DFT results

T′-CuLa2O4 in I4/mmm, No. 139 was studied in DFT (PBE), where its net magnetic moment equals 0.00 μB per atom.
V2KCs3O6F2 in P-3m1, No. 164 was studied in r2SCAN+rVV10, where its net magnetic moment equals 0.00 μB per atom.
AlPO4 in I23 was studied in r2SCAN meta-GGA, where its net magnetic moment equals 0.00 μB per atom.
Cs2MnS4 (cesium manganese sulfide) in Iba2, No. 45 was studied in r2SCAN meta-GGA, where its net magnetic moment equals 0.00 μB per atom.